When P substituting for Mo at the (114)[1-10] symmetric tilt grain boundary in C11b MoSi2 (substituting for Mo 2.2 Å from the boundary plane, one solute atom per 0.81 nm²) is calculated with r2SCAN (remark: not checked against measurements), the E_seg relative to a substitutional site in bulk MoSi2 (negative if bound) is -2.55 eV. We ran r2SCAN on Al substituting for Mo at the coincidence interface of tetragonal MoSi2(110) with Ti-terminated TiN(111) (areal solute density 1/0.71 nm⁻², commensurate 4:9 surface cells, θ = 0.1°, ε(TiN) = 0.9%, 0.6%) (remark: not checked against measurements; an idealized interface, with no sites tried inside the TiN) and found that its energy change on moving the solute from a substitutional site in bulk MoSi2 to the most stable segregation site is -2.45 eV. When S substituting for Si at the coincidence interface of tetragonal MoSi2(110) with Si-terminated 3C-SiC(111) (areal solute density 1/0.71 nm⁻², commensurate 4:9 surface cells, θ = 0.1°, ε(SiC) = -2%, -2.3%) is calculated with RPBE (remark: not checked against measurements; an idealized interface, with no sites tried inside the SiC), the energy change on moving the solute from a substitutional site in bulk MoSi2 to the most stable segregation site is -1.94 eV. When Mo substituting for Si at the coincidence interface of tetragonal MoSi2(110) with β-Si3N4(0001) (interface supercell with 3:1 surface cells, twist 29.9°, Si3N4 strain components 3.1% and 2.8%, 1 antisite atom per 0.53 nm²) is calculated with RPBE (remark: not checked against measurements; an idealized interface, with no sites tried inside the Si3N4), the energy change on moving the solute from a substitutional site in bulk MoSi2 to the most stable segregation site is -3.41 eV. We ran r2SCAN on B-for-Si substitution at the CSL interface of tetragonal MoSi2(110) and WC-type TaN(0001) (Ta-terminated) (solute in place of Si, 0.6 Å away from the interface plane, areal density one solute per 0.71 nm², 4:9 cell matching, rotation angle 0.1°, TaN in-plane strains of 2.8% and 2.5%) (remark: not checked against measurements; an idealized interface, with no sites tried inside the TaN) and found that its E_seg relative to a substitutional site in bulk MoSi2 (negative if bound) is -0.53 eV. When Mo substituting for Si at the metastable form of the coincidence interface of tetragonal MoSi2(110) with O-terminated α-quartz SiO2(0001) (substituting on the most compressed Si site, one antisite atom per 1.59 nm², matched at 9:7 surface cells, rotated by 19°, SiO2 strained by 4.4% and 4%) is calculated with r2SCAN (remark: not checked against measurements; an idealized interface, with no sites tried inside the SiO2; the partner has distorted; the clean interface may be only metastable; the host has moments that may be an artifact), the E_seg relative to a substitutional site in bulk MoSi2 (negative if bound) is -1.62 eV. We ran r2SCAN on Cl substituting for Si at the coincidence interface of tetragonal MoSi2(110) with Ti(0001) (substituting on the most open Si site, one solute atom per 0.71 nm², matched at 4:9 surface cells, rotated by 0.1°, Ti strained by 2.8% and 2.5%) (remark: not checked against measurements; an idealized interface, with no sites tried inside the Ti; a lower structure may exist; a lower, rearranged form isn't counted) and found that its E_seg relative to a substitutional site in bulk MoSi2 (negative if bound) is -1.83 eV. When S substituting for Si at the coincidence interface of tetragonal MoSi2(110) with bcc Ta(110) (substituting on the most compressed Si site, one solute atom per 1.06 nm², matched at 3:7 surface cells, rotated by 24.7°, Ta strained by 1.4% and -3.1%) is calculated with r2SCAN (remark: not checked against measurements; an idealized interface, with no sites tried inside the Ta), the E_seg relative to a substitutional site in bulk MoSi2 (negative if bound) is -0.79 eV. We ran r2SCAN on Mo substituting for Si at the coincidence interface of tetragonal MoSi2(110) with N-terminated wurtzite AlN(000-1) (one antisite atom per 0.71 nm², matched at 4:9 surface cells, rotated by 0.1°, AlN strained by -2.8% and -3.1%) (remark: not checked against measurements; an idealized interface, with no sites tried inside the AlN) and found that its energy change on moving the solute from a substitutional site in bulk MoSi2 to the most stable segregation site is -3.65 eV.